| crystal | functional | result |
|---|---|---|
| S-doped Cu Σ17(410) grain boundary (dopants at both the spacious and the tight substitutional site) | PET-MAD (a learned potential, grain ang: 18, relaxed ang: 12) | energy of segregation per defect -0.811 eV; excess volume Vex 1.44 angstrom |
| Σ17(334) GB of Mo with S inserted in cavity 3 | PET-MAD (a learned potential) | energy of segregation per defect -2.48 eV; grain boundary energy 0.427 J/m^2; excess volume Vex 0.484 angstrom |